Simulation summary

Q: What does harmonic transition-state theory on optB88-vdW//rev-vdW-DF2 give for the elementary reaction SiH4* → SiH3* + H* on Si-terminated WSi2(112) (tetragonal phase) at a preadsorbed Si coverage of 7.2 nm⁻² (simulation cell of 1.24 nm² in the surface plane) (remark: the same calculation in rev-vdW-DF2 missed its lab check on clean surfaces' barriers; the surface itself rearranges; an adsorbed state may be short-lived)?
A: The log10 of the reverse rate coefficient in s⁻¹ per surface site at 300 °C, for unit coverages of the reacting species is -0.7.

Q: What does HSE06 on r²SCAN geometries give for an In atom (bonded to 6 O at 2.10 to 2.29 Å) in a-In–Ga–Zn–O with cation ratio In:Ga:Zn = 3:2:1 (defect-free, melt-quenched sample 7) (remark: such values missed their lab check, which had only other elements; a learned potential made the glass)?
A: The C_Q (e²qQ/h) of ¹¹⁵In is -170 MHz.

Task: estimate the r2SCAN result for Au diffusing interstitially in zirconium diboride (No. 191) (remark: not checked against measurements; a lower path may be missing).
Answer: migration energy in the (001) plane 4.91 eV, upper-bound activation energy for migration in three dimensions 5.13 eV and Em for the direct interstitial mechanism, solute never residing on a host site 0.37 eV

Task: estimate the HSE06 result for a near-interface V_O–H defect in the SiO2/GaN(1-100) stack (0.7 Å into the a-SiO2 from interface 1) (remark: one site in one model; the passivant doesn't stay bonded at the defect; its depth differs with its charge; not checked against measurements).
Answer: dissociation energy for release of a free H atom, defect charge q = +2 in both initial and final states 3.17 eV

Q: What does HSE06 give for F on O's site in amorphous In-Ga-Zn oxide (In:Ga:Zn = 1:2:1) (at an O site originally bonded to Ga at 1.95 Å, Ga at 1.98 Å, Zn at 2.03 Å, In at 2.16 Å, Fermi level at the conduction band minimum, against ½F2 and ½O2) (remark: a learned potential made the glass; not checked against measurements; one site in one model)?
A: The formation energy of the defect in the +1 charge state is -0.97 eV.

Task: estimate the r²SCAN+rVV10 result for the band of the wag of SiH2 bonded to two Si (mixed with the bend of SiH bonded to Cl and two Si; one mode per cell) at the reacting site before the step Cl* + H* → HCl(g) (with one atom from each of two neighbouring top atoms that aren't dimerised (SiH-Cl and SiH-H); each site atom also has an outer H) on (2×1) Si(001) with H termination everywhere else (lateral cell size 2.4 nm²) (remark: not checked against measurements).
Answer: per-cell infrared absorption intensity for light polarized normal to the surface 0.0 km/mol

Q: What does r2SCAN give for Mo on Ga's site in Ga7AlAs8 (F-43m) (an ordered alloy, on the 4a site with 4 As neighbours at a mean 2.46 Å)?
A: The Bader charge on Mo for defect charge state q = +1 is 0.94 e and the Bader charge on Mo for defect charge state q = -1 is 0.70 e.

Q: What does HSE06 on r²SCAN geometries give for an O atom (bonded to 3 Ga; 3.26 Å from the defect) at an O vacancy holding one H (charge +1; as H on metal; the missing O was bonded to 1 In and 2 Ga; nearest metals Ga at 2.0 Å, In at 2.1 Å, Ga at 3.0 Å, Ga at 3.1 Å and Ga at 3.6 Å) in amorphous In-Ga-O with In:Ga = 1:5 (remark: such values missed their lab check; a learned potential made the glass)?
A: The ¹⁷O quadrupole coupling C_Q (eQV_zz/h) is 5.72 MHz.

Task: estimate the HSE06-D3(BJ)//r²SCAN+rVV10 result for the reaction Hf(OCH3)2* + F* + CH3OH(g) → Hf(OCH3)3* + HF(g) at a top Hf atom (originally bonded to 6 F; already out on the surface, 6.3 Å from its lattice site) on surface-fluorinated monoclinic HfO2(-111) (F coverage: 18.3 atoms/nm²) (reconstructed surface, 1.31 nm² cell) (remark: not checked against measurements; includes a rearrangement of the surface; the surface has many rebuilt forms, and lower ones may exist; the surface is metastable, as it has a lower form).
Answer: reaction energy of the ligand uptake step 0.16 eV

Task: estimate the harmonic transition-state theory on r²SCAN+rVV10//rev-vdW-DF2 result for WO(C2H5)Cl3* + H* -> WOCl3* + C2H6* on W (110) (remark: the same calculation in rev-vdW-DF2 missed its lab check on barriers; a lower path, on which other bonds change too, may exist; the barrier may be far too high, as the path may not begin at the reactant's lowest pose).
Answer: log10 of the site-normalized forward rate constant in s⁻¹ at unit coverages, 200 °C -2.3, log10 of the site-normalized forward rate constant in s⁻¹ at unit coverages, 300 °C 0.4, log10 of the site-normalized forward rate constant in s⁻¹ at unit coverages, 400 °C 2.3 and log10 of the reverse rate coefficient in s⁻¹ per surface site at 300 °C, for unit coverages of the reacting species 0.4

Q: What does CCSD(T)//ωB97X-D3(BJ) give for the dissociative attachment process e + Hf(GeH3)Cl3 → Cl + Hf(GeH3)Cl2⁻ in the gas phase (remark: not checked against measurements; a ground state's spin is unsure)?
A: The thermochemical threshold at 0 K is 3.97 eV.

Task: estimate the HSE06 result for N on Si's site with added H near the interface of SiO2 on Si0.75Ge0.25(001) strained to Si (Si0.75Ge0.25 side of interface 1, d = 3.8 Å) (remark: one site in one model; the passivant doesn't stay bonded at the defect; not checked against measurements).
Answer: reaction energy ΔE of passivation by atom exchange with H2 molecules, for a Fermi level in the middle of the Si0.75Ge0.25 band gap (ΔE < 0 if exothermic) -0.70 eV

Q: What does r²SCAN+rVV10 give for the band of the antisymmetric In-C stretch of CH3 bonded to In (one mode per cell) at the reacting site after the step InMe3 → InMe2* + Me* on Ru(0001) surface with a (2×2) overlayer of O in hcp hollows at 0.25 ML coverage (lateral cell size 1.0 nm²) (remark: the product may have lower forms)?
A: The average bond length for the stretching mode is 2.130 angstrom and the bond-parallel Cartesian force constant k∥ between the two bonded atoms is 10.6 eV/Å².

Q: What does DD-PBE0 on HSE06 geometries give for Ga on Zr's site next to Ta on Zr's site in monoclinic ZrO2 (P21/c) (charge -1, spin 1/2, about C1 symmetry, nucleus: Zr with 7 O at 2.06 to 2.33 Å, 3.27 Å from the atom with the most spin) (remark: hardly checked against measurements for such a metal; the isotropic part lacks core polarization)?
A: The b(⁹¹Zr) (axial hf coupling, A∥ = a + 2b) is 1.91 MHz.

Q: What does r²SCAN+rVV10 give for the reaction 1/2 Br2(g) → Br(surface) on initially bare Pd(111), after adsorbing 11.4 Br per nm² (0.79 nm² cell) (remark: this method missed its lab check; a rebuilt layer, which a real surface needn't reach; its electronic state is in doubt; r2SCAN+rVV10's magnetism here may be an artefact)?
A: The mean reaction energy between zero coverage and this coverage is -1.34 eV and the incremental reaction energy, averaged from 7.6 per nm² up to this coverage is -0.84 eV.

Q: What does DD-r²SCAN give for interstitial N in wurtzite AlN (P63mc) (net spin 1 μB at charge 0 and 0 μB at charge -1)?
A: The configuration coordinate displacement ΔQ for the 0/-1 transition is 3.47 amu^½ Å and the max. atomic displacement, 0/-1 is 0.53 angstrom.